Calculated properties

Formula; System; Method; Bader net atomic charge (NAC) of Al [e]; Q_Bader(ligands, total) [e]; Displacement of the Al atom away from the surface [angstrom]; Bond length from the Al atom to its nearest bonded surface atom [angstrom]; Number of remaining Al–surface bonds
fluorinated α-Al2O3 (0001) surface with an F coverage of 15.3 nm⁻²; top Al atom (originally bonded to 3 O and 3 F) carrying 3 Br (the surface has 3 F fewer), 1.37 nm² supercell; r2SCAN+rVV10; 2.42; -2.33; 2.73; 1.87; 1
α-AlF3(01-12) with one added AlF3 unit; added Al atom (originally bonded to 5 F) carrying 2 NMe2 (the surface has 2 F fewer), 1.92 nm² cell; r2SCAN+rVV10; 2.58; -1.52; 0.08; 1.90; 2